Simulation summary

When wurtzite Al<sub>0.83</sub>Sc<sub>0.17</sub>N doped with 12.5% In on the cation sites (stress-free, Al<sub>34</sub>Sc<sub>8</sub>In<sub>6</sub>N<sub>48</sub> SQS supercell, one configuration, monodomain) is calculated with r2SCAN+rVV10 (remark: not checked against measurements), the piezoelectric stress coefficient e<sub>33</sub> is 1.79 C/m2, the piezoelectric stress coefficient e<sub>31</sub> is -0.66 C/m2, the piezoelectric stress coefficient e<sub>15</sub> is -0.33 C/m2 and the e<sub>31</sub>,eff of a substrate-clamped thin film is -1.44 C/m2.
When an isolated neutral C–Fe atom pair (energies in the center-of-mass system, classical scattering by the repulsive branch of the lowest state identified) is calculated with scalar-relativistic CCSD(T) (remark: not checked against measurements), the momentum transfer cross-section σ<sub>mt</sub> at a collision energy of 100 eV is 1.78 Å², the momentum transfer cross-section σ<sub>mt</sub> at a collision energy of 300 eV is 1.06 Å², the momentum transfer cross-section σ<sub>mt</sub> at a collision energy of 1000 eV is 0.490 Å² and the momentum transfer cross-section σ<sub>mt</sub> at a collision energy of 3000 eV is 0.201 Å².
When gaseous TaO(OH)3⁺ (doublet, cation of: trihydroxooxotantalum) is calculated with ωB97X-D3(BJ), the smallest tantalum–oxygen internuclear separation (central atom to ligand) is 1.824 Å, the maximum centre-to-ligand Ta–O distance is 1.911 Å, the O-Ta-O bond angle (min.) is 105 ° and the ∠(O–Ta–O)_max is 115 °.
When tetragonal-phase (P4mm) PbTiO<sub>3</sub>(001) with RuO<sub>2</sub>-terminated SrRuO<sub>3</sub>(001) top and bottom contacts shorted together (abrupt interfaces, cubic-phase perovskite SrRuO<sub>3</sub> strained to match a single-domain, PbO-terminated film of 13 cation planes) is calculated with RPBE on r2SCAN+rVV10 geometries (remark: the same calculation in HSE06 missed its lab check; a band edge is near the Fermi level in r2SCAN+rVV10, so carriers may spill into the film), the electron Schottky barrier height with polarization pointing away from the interface is 1.00 eV, the Φ<sub>n</sub> (P pointing toward the interface) is 0.01 eV, the Schottky barrier for holes Φ<sub>Bp</sub> (P away from the contact) is 0.70 eV and the p-type Schottky barrier with polarisation pointing towards the interface is 1.68 eV.
We ran DFT-r2SCAN on a Ga atom (bonded to 4 O; 3.65 Å from the defect) at interstitial H (charge -1; as H on metal; nearest metals Ga at 1.6 Å, Zn at 2.5 Å, Ga at 2.7 Å, In at 2.9 Å and In at 3.3 Å) in amorphous In-Ga-Zn-O (In:Ga:Zn = 1:4:1) (remark: not checked against measurements; a learned potential made the glass; usually not the lowest form at this charge; without the cell's charged background, about 0.2 eV higher per unit of positive charge; with the core hole its sign may differ) and found that its initial-state Ga 1s core-level binding energy shift relative to the Ga average in the defect-free film is -0.04 eV and its ΔE<sub>B</sub>(Ga 1s, initial state) with respect to the same site in the defect-free cell is -0.36 eV.
We ran rev-vdW-DF2 on gaseous CuC10H17N2, the monomer of Cu2(C10H17N2)2 (C10H17N2 has SMILES CC1(C)CC2CC(C)(C)[N-]C2=N1) (from the crystal with space group Pbca, 4 formula units per primitive cell) and found that its permanent dipole moment is 2.90 D and its lowest harmonic vibrational frequency is 45 cm⁻¹.
We ran r2SCAN+rVV10 on the reaction Zr* + F* + Sn(acac)2(g) → Zr(acac)* + SnF(acac)(g) at the added Zr atom (originally bonded to 6 F) on β-ZrF4(100) with one added ZrF4 unit (1.54 nm² cell) (remark: not checked against measurements) and found that its energy of reaction for ligand uptake is -1.08 eV.
We ran optB88-vdW//r2SCAN+rVV10 on AsH3 adsorbed on dimerized Si(100)-(2×1) surface saturated with one Cl atom per dimer atom (cell footprint 1.18 nm²) (remark: not checked against measurements) and found that its molecular E<sub>ads</sub>, negative for exothermic adsorption is -0.20 eV.
When an O atom (bonded to 4 In; 2.78 Å from the defect) at interstitial H (charge -1; as H on metal; nearest metals In at 1.8 Å, In at 2.1 Å, In at 2.9 Å, In at 2.9 Å and In at 3.2 Å) in amorphous In-Ga-Zn-O (In:Ga:Zn = 10:1:1) is calculated with LAK on r2SCAN geometries (remark: such values missed their lab check; a learned potential made the glass; usually not the lowest form at this charge), the C_Q(¹⁷O) is -1.63 MHz.
When the reaction N-H* + Ru(EtCp)2 → N-Ru(EtCp)* + EtCpH (Ru(EtCp)2 = bis(ethylcyclopentadienyl)ruthenium) at a full inhibitor layer of 2,2,6,6-tetramethyl-3,5-heptanedione (enol) (bound by Hthd + NH2* → C11H19O2* + NH3; 1.7 per nm²) on amorphous Si<sub>3</sub>N<sub>4</sub> surface with 4.3 NH<sub>2</sub> nm⁻² and 4.3 NH nm⁻² (supercell area 1.16 nm², p<sub>gas</sub> = 10 Pa) is calculated with transition-state theory on optB88-vdW//r2SCAN+rVV10 (remark: not checked against measurements; from a constrained structure, not a true saddle; its edge-sharing tetrahedra may be unusually reactive; one patch of a glass that a learned potential made; the final products' energy is unknown; the slab has a lower form; with estimated vibrations), the log₁₀ of the net reaction rate per surface site (s⁻¹) at 150 °C, side reactions ignored is -87.6, the log₁₀ of the net reaction rate per surface site (s⁻¹) at 250 °C, side reactions ignored is -71.1 and the log₁₀ of the net reaction rate per surface site (s⁻¹) at 350 °C, side reactions ignored is -59.9.
When Si on Al's site next to interstitial H in alpha-Al2O3 (R-3c) (charge -1, C3 symmetry, local vibrational mode: the highest of 2, mainly a stretch of Si-H) is calculated with DFT-r2SCAN, the proportion of the vibrational mode's kinetic energy localised on the hydrogen of the defect is 0.98 and the tilt of the defect H atom's oscillation direction away from the c-axis is 0 °.
We ran rev-vdW-DF2 on COH adsorbed on the Al-terminated θ-CuAl<sub>2</sub>(001) surface and found that its shortest adsorbate-to-substrate C–Al bond distance is 2.01 Å, its C-O bond length of the adsorbed species is 1.41 Å and its O-H bond length of the adsorbed species is 0.97 Å.